| compound | symmetry | case | functional | surface energy σ [J/m2] |
|---|---|---|---|---|
| ordered Ba0.5Sr0.5Cl2 | P4/mmm | (101) face, d_slab = 16.3 Å | PBEsol+D3 | 0.33 |
| Se2SiO6 | P21/c | (010) surface, 6.5 Å film | DFT (LDA) | 1.18 |